We ran DFT (r2SCAN) on Zr2Ta3Al (space group Cmmm) and found that its calculated density is 10.88 g cm⁻³, its nearest-neighbor distance averaged over all atoms is 2.883 Å, its unit cell dimension a is 3.775 Å, its lattice constant b is 13.38 Å, its lattice parameter c is 4.549 Å and its average distance between Ta and its 8 nearest neighbours is 2.939 Å.

We ran hybrid DFT (HSE06) on InAlSb2 (space group R3m) (-0.75% biaxial strain in the (0001) plane) and found that its calculated electronic band gap is 1.10 eV.

We ran TM on BaMgPt2Al (space group I-4m2) and found that its electronic density of states near the Fermi level (within about 0.2 eV) is 0.463 states/eV per atom.

When GePb2Si2C4Sn (space group P1) (+1% uniaxial strain along [001]) is calculated with PET-MAD-S 1.6 (machine-learned potential), the lowest ω_opt(Γ) (< 0 if imaginary) is 85.12 cm⁻¹.